compound & symmetry & system & functional & result \\
\hline
marcasite-type manganese diantimonide & Pnnm, no. 58 & double counting: fixed, bands: pbesol, kelvin: 600 & PBEsol+DMFT at 600 K with a fixed double counting & magnetic-ion character at the poorer band edge in DMFT, set to 0 if gapless or if a wide band determines the gap 0.00 %; site-averaged persistent magnetic moment μ_Mn in DMFT 2.11 μ_B \\
Th₄Mn₂Ni₈Be₃Si₃As₄N₄ & I4/mmm, no. 139 & double counting: fixed, kelvin: 600 & r2SCAN+DMFT at 600 K with a fixed double counting & magnetic-ion character at the poorer band edge in DMFT, set to 0 if gapless or if a wide band determines the gap 0.00 % \\